Q: What does HSE06 give for the C_{Si}–Hf_{Si} center in alpha-quartz silicon(IV) oxide (charge +1, spin 1/2, about C1 symmetry, nucleus: Si with 4 O at 1.59 to 1.68 Å, 1.68 Å from the atom with the most spin) (remark: the isotropic part lacks core polarization)?
A: The ²⁹Si A-tensor principal component of least magnitude is 35.8 MHz, the intermediate-magnitude principal value of the ²⁹Si hyperfine tensor is 38.3 MHz and the ²⁹Si principal hyperfine coupling constant of largest magnitude is 38.9 MHz.

Task: estimate the RPBE on rescaled r2SCAN geometries result for interstitial B in VSi2 (P6222) (under 1 bar each of B2H6 and H2, if no compound forms) (remark: not checked against measurements; beyond the dilute limit, so only a formal value).
Answer: log₁₀ solubility of B (B/host atomic ratio) at 800 °C -1.4

Q: What does PBEsol on HSE06 geometries give for the F_{O}–Mg_{Ga} center in monoclinic gallium sesquioxide (charge +1, spin 1/2, on the O site with 3 Ga at a mean 1.91 Å and the Ga site with 6 O at a mean 2.00 Å, about C1 symmetry, nucleus: Ga with 6 O at 1.93 to 2.11 Å, 2.11 Å from the atom with the most spin)?
A: The CQ(⁶⁹Ga) is 14.5 MHz and the N↑ − N↓ in the atom's Voronoi cell is -0.005 electrons.

Task: estimate the DD-r2SCAN result for Pt_{Al} in wurtzite aluminium nitride (P63mc) (total magnetization (μB): 1 for q = -2, 0 for q = -3) (remark: the carrier changes its orbital on the way; such barriers missed their lab check, and real ones can be far lower).
Answer: classical barrier for electron capture at charge state -2 (configuration-coordinate diagram) 0.38 eV and activation barrier for capture of an electron at charge -2, Marcus model 0.15 eV

Q: What does r2SCAN give for a Zn atom (bonded to 4 O; 2.34 Å from the defect) at interstitial H (charge +1; as a hydroxyl; nearest metals Ga at 2.3 Å, Zn at 2.3 Å, Ga at 2.7 Å, Ga at 3.0 Å and Ga at 3.6 Å) in amorphous Ga-Zn-O with Ga:Zn = 5:1 (remark: not checked against measurements; a learned potential made the glass; without the cell's charged background, about 0.2 eV higher per unit of positive charge; with the core hole its sign may differ)?
A: The Zn 1s binding energy shift in the initial-state approximation, relative to the Zn mean in the pristine film is 0.24 eV and the initial-state chemical shift of the Zn 1s XPS binding energy from the same atom's defect-free value is -0.02 eV.

Task: estimate the RPBE on r2SCAN+rVV10 geometries result for one Re atom on free-standing monolayer 1H-WS2 with O in place of one S of the upper face (remark: the same calculation in r2SCAN+rVV10 missed its lab check; a lower state that displaces an atom of the sheet isn't counted).
Answer: adsorption energy at the most stable site, relative to the isolated atom (positive = bound) 1.53 eV and energy at the most stable site relative to an adatom on the pristine sheet -1.09 eV

Q: What does r2SCAN give for Pt at an Ru site in a-Ru80P20 (site-averaged) (remark: not checked against measurements; a learned potential made the glass)?
A: The E_f of the substitutional defect relative to bulk Pt and bulk Ru is -0.18 eV.

Task: estimate the r2SCAN result for the B_{Si}–Fe_{i} center in diamond cubic elemental silicon (Fd-3m) (charge +1, Cs but nearly C3v symmetry, local vibrational mode: the 2nd highest of 2).
Answer: harm. freq. 545 cm⁻¹, ω_harm (64-site cell, 1 k-point) 538 cm⁻¹, harmonic local-mode frequency with boron-10 substituted for the defect's boron-11 atom 564 cm⁻¹ and harmonic LVM frequency ω with one ³⁰Si instead of ²⁸Si at a distance of 2.12 Å from the defect B atom 543 cm⁻¹

Q: What does BEEF-vdW on rescaled rev-vdW-DF2 geometries give for one Cu atom filling a single Al vacancy in the top atomic layer of the Al-terminated (100) facet of NiAl (remark: the same calculation in rev-vdW-DF2 missed its lab check on pure metals)?
A: The E_segr from a like site at 5.7 Å depth to this site (negative if exothermic) is -0.95 eV.

Task: estimate the HSE06 result for V_{S} in zinc-blende ZnS (total magnetization (μB): 1 for q = +1, 0 for q = 0) (remark: one charge is never the lowest (negative U)).
Answer: offset ΔQ of the potential energy curve minima for charge states +1 and 0 9.62 amu^½ Å and maximum displacement of any atom between the q = +1 and q = 0 geometries 0.63 Å

Q: What does r2SCAN give for an O atom (bonded to 3 In and 1 Ga at 2.02 to 2.25 Å) in In-Ga-Zn oxide (amorphous, 3:2:1 metal atomic ratio) (defect-free, melt-quenched sample 4) (remark: such values missed their lab check; a learned potential made the glass)?
A: The ¹⁷O quadrupolar coupling constant C_Q is -2.31 MHz and the quadrupolar asymmetry parameter ηQ is 0.38.

Task: estimate the optB88-vdW//rev-vdW-DF2 result for the reaction CCCHCC* → CCHCC* + C* on Al/Cu-terminated θ-CuAl2(101) (remark: the same calculation in rev-vdW-DF2 missed its lab check; the saddle has no imaginary mode on a rigid slab; the barrier may be too low, as DFT didn't follow the whole path).
Answer: energy barrier for the surface reaction from the adsorbed initial state 1.63 eV

Q: What does PBEsol on HSE06 geometries give for the Zr_{Hf}–V_{O} center in o-hafnium(IV) oxide (Pca21) (charge -1, spin 1/2, on the O site with 4 Hf at a mean 2.18 Å, about C1 symmetry, nucleus: Hf with 7 O at 2.04 to 2.22 Å, 3.93 Å from the atom with the most spin) (remark: hardly checked against measurements for such a metal; the electron may be partly the host's own; the orbital term is left out, and may be large; the isotropic part lacks core polarization)?
A: The A_iso(¹⁷⁷Hf) is 8.28 MHz and the ¹⁷⁷Hf anisotropic hyperfine parameter b (A∥ = a + 2b) is 0.38 MHz.

Task: estimate the HSE06 ΔSCF result for a Si atom (bonded to 1 H at 1.81 Å and 3 C at 1.84 to 1.86 Å; bonded to the added H; 5.9 Å into the 4H-SiC from the interface at the Si face (0001) of 4H-SiC) at interstitial H (charge +1; 4.5 Å into the 4H-SiC from the interface at the Si face (0001) of 4H-SiC) in a stack of model 3 of the polar SiO2/4H-SiC interfaces (remark: atoms' shifts narrowly missed their lab check; one small model of the interface; the frozen core made Si's shifts 12% too large in test molecules).
Answer: Si 2p core-level shift (CLS) referenced to the same atom in the defect-free cell 1.11 eV

Task: estimate the r2SCAN result for an O atom (neighbours In at 2.06 Å (which has 5 O), In at 2.07 Å (5 O), In at 2.07 Å (6 O); 2.51 Å from the defect) at an O vacancy (charge 0; the missing O was bonded to 4 In; nearest metals In at 1.9 Å, In at 2.0 Å, In at 2.4 Å, In at 2.5 Å and In at 3.6 Å) in amorphous In2O3 (a-In2O3) (remark: such values missed their lab check; a learned potential made the glass; it may ionize in a larger cell).
Answer: ¹⁷O quadrupolar coupling constant C_Q 5.70 MHz and quadrupolar asymmetry parameter ηQ 0.40

Q: What does r2SCAN-D4 on a saddle from the learned potential OrbMol-v2 give for the gas-phase oxidative addition Ir(EtCp)(CO) + CH4 → IrH(EtCp)(CH3)(CO) (remark: not checked against measurements; DFT didn't confirm this saddle; strong spin-orbit coupling is left out)?
A: The saddle-point electronic energy relative to the reactant asymptote on the singlet PES (step 2 of 2) is -55.2 kJ/mol.

Task: estimate the r2SCAN on HSE06 geometries result for the N_{O}–Ti_{Mg} center in rock-salt magnesium monoxide (charge -1, spin 1, about C2 symmetry, nucleus: O with 6 Mg at 2.06 to 2.14 Å, 4.71 Å from the atom with the most spin, mean of 2 alike).
Answer: ¹⁷O quadrupole coupling constant 0.45 MHz and N↑ − N↓ in the atom's Voronoi cell 0.002 electrons

Task: estimate the rev-vdW-DF2 result for an ordered monolayer of C6H6O (R-OH → RO* + ½ H2, R = phenyl) on (100) face of bare copper (4.51 × 10¹⁴ molecules/cm², 2 per cell) (remark: this kind of calculation missed its lab check; such tilts were far too large).
Answer: average tilt of the tails away from the perpendicular to the surface 22.5 °

Q: What does r2SCAN+rVV10//rev-vdW-DF2 give for H2(ads) on Ru(0001) at a preadsorbed 1,5-COD coverage of 1.9 nm⁻² (1.59 nm² cell, cod: 1,5-cyclooctadiene) (remark: the same calculation in rev-vdW-DF2 missed its lab check on clean surfaces; an adsorbed state may be short-lived; only a state on top of the layer, and a chemisorbed one may have been missed)?
A: The ΔE_ads (negative for stable adsorption) is 0.01 eV.

Task: estimate the PBEsol result for Ti45Al30O25 (amorphous) (generated by melt quenching) (remark: a learned potential made the glass).
Answer: dens. 4.01 g/cm3

Task: estimate the r2SCAN+rVV10 result for a 3-atom Pd cluster on Ir(111) (lowest form found, unreacted with the surface) (remark: this method missed its lab check; this method wrongly makes the bulk metal magnetic).
Answer: energy per atom relative to the bulk metal 0.25 eV

Task: estimate the r2SCAN result for N on O's site next to N on O's site in theta-Al2O3 (C2/m) (in its lowest form at each charge) (remark: its two charges lie on unlike sites or axes; not checked against measurements).
Answer: charge-state transition level (2+/0) referenced to the VBM 0.67 eV, pressure coefficient of the (+2/0) transition level relative to the valence band maximum -9 meV/GPa and d(EC − ET)/dp, +2/0 level 54 meV/GPa

Task: estimate the HSE06 ΔSCF on r2SCAN geometries result for a hydroxyl's O at interstitial H (charge -1; with two electrons trapped on metals) in amorphous Ga-Zn-O with Ga:Zn = 1:2 (remark: a learned potential made the glass; without the cell's charged background, about 0.2 eV higher per unit of positive charge; some sites may ionize in a larger cell; some sites aren't minima in HSE06; most sites include a lasting rearrangement of the glass; most sites are probably less stable than at charge +1).
Answer: mean O 1s core-level binding-energy shift over 32 sites (relative to the O mean in the defect-free film) 1.02 eV, O 1s BE shift vs. the defect-free film's O mean (lowest of 32 sites) -0.01 eV, Eb(O 1s, highest of 32 sites) − Eb(O 1s, defect-free film mean) 2.43 eV, avg. ΔBE(O 1s) (3 sites bonded to 2 Ga, vs. mean O BE of the defect-free film) 1.30 eV, average O 1s binding energy of the 5 sites bonded to 1 Ga and 1 Zn minus the average for O in the defect-free film 1.22 eV and average O 1s binding energy of the 10 sites bonded to 1 Ga and 2 Zn minus the average for O in the defect-free film 1.22 eV

Task: estimate the PBEsol with spin-orbit coupling result for a one-layer AlInSeTe2 sheet isostructural with α-In2Se3, atomic layers Te-Al-Se-In-Te counted from the bottom (relaxed from a polar starting structure with the fourfold-coordinated metal at the bottom and the sixfold-coordinated one on top) (remark: not checked against measurements).
Answer: E_VBM(Γ) − E_vac (top side) -5.040 eV and E_CBM − E_vac(top) at 0.95 of the way from Γ to M -4.596 eV

Task: estimate the r2SCAN+rVV10 result for a top Sc atom (originally bonded to 5 O) carrying 3 CF3COO (the surface has 3 H on its O atoms) on bare (111) facet of bixbyite-structured Sc2O3 (lateral cell area of 1.67 nm²) (remark: a state may be metastable).
Answer: Bader partial charge on the scandium atom 2.07 e, Σq_Bader over the ligands -2.49 e, outward displacement of the Sc atom 0.09 Å, shortest scandium–surface bond length 1.88 Å and Nb(Sc–surface), remaining 3

Q: What does ωB97X-D3(BJ) give for the reactant complex of the gas-phase protolysis Pt(CH3)CpF2 + HF → PtCpF3 + CH4 (singlet spin state)?
A: The r(H–C) for the bond made in the reaction is 3.82 Å and the Mayer bond order of the new H–C bond made by the reaction is 0.00.

Task: estimate the r2SCAN+rVV10 result for polar orthorhombic (Pca21) ZrO2 with Zn on 3.12% of the cation sites and compensating vacancies on 1.56% of the O sites (0% biaxially strained (111) film, disorder represented by a single Zr31ZnO63 SQS, concerted polarization flip along the tetragonal pathway).
Answer: V‡ per cation site 33.89 Å3 and calculated E_gap (at the transition state) 4.19 eV

Task: estimate the r2SCAN result for Ni_{In} in zinc-blende indium monophosphide (lowest-energy structure taken separately for each charge).
Answer: elastic dipole P at charge 0, with Pij = P δij (positive for expansion of the host) -8.7 eV

Task: estimate the r2SCAN ΔSCF on r2SCAN+rVV10 geometries result for a Cl atom (in AlCl; bonded to Al; accepting an H bond from O) of the adsorbed product of the step O-H* + O-AlCl2* → (O)2AlCl* + HCl (earlier: AlCl3 monomer binds at O-H and loses Cl as HCl) on amorphous InGaZnO4 with a surface OH density of 6.9 nm⁻² (surface coverage 0.86 nm⁻²) (remark: not checked against measurements; one small patch, and a learned potential made the glass; the surface is metastable, as it has a lower form; the product may have lower forms).
Answer: Cl 2p3/2 binding energy shift relative to Cl bonded to Al in gas-phase AlCl3 -3.05 eV, Cl 2p3/2 CLS in the initial-state approximation, relative to Cl bonded to Al in isolated AlCl3 molecules -1.88 eV and final-state contribution to the Cl 2p3/2 core-level shift relative to Cl bonded to Al in gas-phase AlCl3 -1.17 eV

Task: estimate the r2SCAN result for an O atom (bonded to 3 In and 1 Zn; 3.75 Å from the defect) at two interstitial H from a split H2 (charge 0; as one H on metal and a hydroxyl; the metals nearest to either H are In at 1.8 Å, In at 2.6 Å, In at 2.6 Å, In at 2.6 Å and In at 2.7 Å) in In-Ga-Zn oxide (amorphous, 4:1:1 metal atomic ratio) (remark: not checked against measurements; a learned potential made the glass; with the core hole its sign may differ).
Answer: O 1s binding energy shift in the initial-state approximation, relative to the O mean in the pristine film -0.48 eV and initial-state chemical shift of the O 1s XPS binding energy from the same atom's defect-free value -0.08 eV

Task: estimate the HSE06 result for a Si dangling bond (backed by one Ge, one O and one Si) near the interface of SiO2 on Si0.5Ge0.5(001) strained to Si (0.7 Å into the Si0.5Ge0.5 from interface 2, total charge 0, reaction: Si• + H2 → Si-H + H) (remark: one path at one site in one model; this method missed its lab check).
Answer: reaction energy from isolated reactants to isolated products 1.21 eV

Q: What does RPBE//rev-vdW-DF2 give for SiCl2CH3* → SiClCH3* + Cl* on Si/Ti-terminated Ti5Si3(0001) (remark: not checked against measurements; the program warned about an electronic state)?
A: The ΔE of reaction with adsorbates at infinite separation is -1.00 eV.